DFT results

[transition-state theory on rev-vdW-DF2//r2SCAN+rVV10 (no better than guessing on published processes)] model native CuO_x surface (Cu2O(100), 5.6 bridge-bonded OH per nm²) relative to a model SiOCH surface (methylated amorphous SiO2, 2.8 Si-CH3 and 1.4 OH per nm²), initial uptake of bis(ethylcyclopentadienyl)ruthenium after the inhibitor butylphosphonic acid (100 Pa; a full layer wherever it stays), precursor partial pressure 10 Pa (remark: this method missed its lab check on sticking probabilities; first steps on ideal surfaces, not a film's selectivity; one patch of a glass that a learned potential made; the slab may have a lower form; this approach missed its lab check on selectivity; uptake on oxidised Cu is rough): log₁₀ of the uptake-rate ratio of oxidized Cu to SiOCH at 150 °C = -80.5, log₁₀ of the uptake-rate ratio of oxidized Cu to SiOCH at 250 °C = -65.2, log₁₀ of the uptake-rate ratio of oxidized Cu to SiOCH at 350 °C = -54.6